LiInTe2 [P-3m1], -0.75% uniaxial strain along [11-20] by hybrid DFT (HSE06) → mean lateral strain ε_lat 0.230 %